DFT results

- S-adsorbed Ir(100) (θ = 13.6 S/nm², initially adsorbate-free surface), simulation cell with a 1.18 nm² cross-section parallel to the surface: rev-vdW-DF2//r2SCAN+rVV10 (remark: a rebuilt layer, which a real surface needn't reach; r2SCAN+rVV10 missed its lab check on level shifts) electronic work function 5.33 eV, ΔΦ relative to the unmodified surface -0.48 eV
- adlayer of acac on Al/Cu-terminated θ-CuAl2(101), 1.88 nm² cell, acac: acetylacetonate: rev-vdW-DF2 work function at an adsorbate density of 2.1 nm⁻² 2.86 eV, average QTAIM (Bader) charge per adsorbate at 2.1 nm⁻² -1.07 e, work function at an adsorbate density of 3.2 nm⁻² 2.58 eV, average QTAIM (Bader) charge per adsorbate at 3.2 nm⁻² -1.57 e
- RuAl(110) slab with Al/Ru termination and an Al(CH3) adsorbate layer, 1.01 nm² of surface per periodic cell: rev-vdW-DF2 (remark: lies above a mixture of thinner and denser layers in rev-vdW-DF2) work function at an adsorbate density of 2.0 nm⁻² 4.62 eV, average QTAIM (Bader) charge per adsorbate at 2.0 nm⁻² 1.07 e, work function at an adsorbate density of 3.9 nm⁻² 4.56 eV, average QTAIM (Bader) charge per adsorbate at 3.9 nm⁻² 1.09 e, work function at an adsorbate density of 5.9 nm⁻² 4.62 eV, average QTAIM (Bader) charge per adsorbate at 5.9 nm⁻² 1.05 e
- initially bare Au(111), after adsorbing 13.7 O per nm², 0.87 nm² cell: r2SCAN+rVV10 (remark: a rebuilt layer, which a real surface needn't reach; this method missed its lab check on level shifts) electronic work function 6.36 eV, ΔΦ relative to the unmodified surface 1.09 eV